## Ti-substituted ZrO2 with the tetragonal P42/nmc structure and an Ti cation fraction of 12.5%, clamped to the polar phase's (111) plane at +2% biaxial strain, in its own lowest orientation, one quasi-random Zr28Ti4O64 cell
DFT (LDA) results
remark: the same calculation in r2SCAN+rVV10 missed its lab check; the tetragonal cell is distorted, and is tetragonal only on average; functionals disagree widely
average low-frequency dielectric constant at constant strain: 43.1
clamped out-of-plane static dielectric constant, with the fourfold axis tilted about 55° from the normal: 38.3
smallest principal static relative permittivity, strain-clamped: 20.3
median principal value of the static relative permittivity tensor, constant strain: 50.3
largest principal static dielectric constant at fixed strain: 58.8